rock-salt PbTe in Fm-3m / revPBE+D3 / formation energy -0.37 eV per atom [experiment: formation enthalpy -68.6 kJ/mol (altaite, 298.15 K)]
pyrite-type rhodium diselenide / r²SCAN-L / formation energy -0.42 eV per atom